Simulation summary

When the (001) surface plane of tetragonal ZnAs₂ [P4₃2₁2] (slab thickness = 4.8 Å) is calculated with hybrid DFT (HSE06), the electron affinity is 3.26 eV.
We ran DFT (r2SCAN) on monoclinic NiCo₆Ti₅ [C2/m] and found that its DOS near E_F (about ±0.4 eV) is 0.732 states/eV per atom.
We ran PET-OMAD-S (machine-learned potential) on Nb5Ru6Pt [Immm] and found that its arithmetic mean of the Voigt and Reuss shear moduli is 87.14 GPa, its Hill Young's modulus E_H is 234.0 GPa, its Hill-averaged Poisson ratio is 0.343, its speed of sound (longitudinal, polycrystalline) is 5.629 km/s, its aggregate shear-wave velocity V_S is 2.755 km/s and its Debye temperature Θ_D from the average sound velocity is 371.4 K.
When cubic ordered Ba₀.₅Sr₀.₅Zr₀.₅Ti₀.₅O₃ [F4̄3m] is calculated with DFT (PBEsol), the arithmetic mean of the Voigt and Reuss shear moduli is 101.2 GPa, the Hill Young's modulus E_H is 254.2 GPa, the maximum zone-centre vibrational frequency of the computational cell is 810.4 1/cm, the Hill-averaged Poisson ratio is 0.256, the speed of sound (longitudinal, polycrystalline) is 7.304 km/s and the aggregate shear-wave velocity V_S is 4.186 km/s.
When the (001) surface of Ti3Cu2Al4 [C2/m] (6.8 Å film) is calculated with optB88-vdW, the work function φ is 4.50 eV.
We ran DFT (PBEsol) on Sn substituting for Sb (site 1 of 3) in In5GaP3Sb3 [P3m1] (1 in 9) (remark: doubtful) and found that its total spin moment per cell is 0.345 μB and its largest atomic spin magnetic moment is 0.050 μB.
We ran DFT (PBEsol) on rhombohedral AlCr₂C [R3̄m] (remark: doubtful: the average over energy may be far from the value at the Fermi level itself, and can even change the other way) and found that its spin polarisation near the Fermi level is -14.87 %.
When a slab model of the (001) surface of W₅V₂ (approximately 14 Å thick, {310} in cubic notation, with molybdenum replacing the outermost tungsten) is calculated with WC, the calculated E_gap is 0.00 eV.